| Formula | Case | Method | Remark | Result |
|---|---|---|---|---|
| amorphous oxide of In and Zn in the atomic ratio 2:1 | O atom (neighbours In at 2.13 Å (which has 5 O), In at 2.22 Å (5 O), In at 2.25 Å (5 O), In at 2.31 Å (6 O); 2.76 Å from the defect) at an O vacancy (charge +2; the missing O was bonded to 3 In; nearest metals In at 2.2 Å, In at 2.2 Å, In at 2.8 Å, In at 3.3 Å and In at 3.6 Å) | r2SCAN ΔSCF | not checked against measurements; a learned potential made the glass; includes a lasting rearrangement of the glass; without the cell's charged background, about 0.2 eV higher per unit of positive charge | core-electron binding energy shift ΔCEBE of O 1s from the O mean in the defect-free film 1.03 eV |
| O2 on β-Si3N4(0001) with surface coverages of 6.0 NH2/nm² and 6.0 NH/nm² | coverage 0.67 per nm², intact | rev-vdW-DF2//r2SCAN+rVV10 | not checked against measurements | adsorption energy (negative if bound) -0.10 eV |